When rhombohedral AgGa₂Al₂ (R3̄m) is calculated with DFT-r2SCAN, the 400–700 nm absorption cross section per volume of a sphere in water in the small-particle limit is 3.0 μm²/μm³ and the 700–1350 nm absorption cross section per volume of a sphere in water in the small-particle limit is 0.85 μm²/μm³.
We ran DFT-r2SCAN on hexagonal V₄GeC₂S (P6̄m2) and found that its 400–700 nm absorption cross section per volume of a sphere in water in the small-particle limit is 17 μm²/μm³ and its 700–1350 nm absorption cross section per volume of a sphere in water in the small-particle limit is 5.1 μm²/μm³.